The initial uptake of MoCl5 after the inhibitor (dimethylamino)trimethylsilane (100 Pa; a full layer wherever it stays) on bare Pt(111) versus amorphous SiO2 with 4.1 OH per nm² (precursor at 10 Pa) was studied in transition-state theory on optB88-vdW//r²SCAN+rVV10 (no better than guessing on published processes) (remark: r2SCAN+rVV10 missed its lab check on sticking probabilities; first steps on ideal surfaces, not a film's selectivity; one patch of a glass that a learned potential made; the limits are for a further step that takes 1 s or no time; the slab has a lower form; this approach missed its lab check on selectivity; uptake on Pt(111) is rough), where its minimum log10 ratio of the uptake rate on Pt(111) to that on SiO2 at 250 °C equals 11.2 and its log10(uptake rate on Pt(111) / uptake rate on SiO2) at 250 °C, upper limit equals 13.7.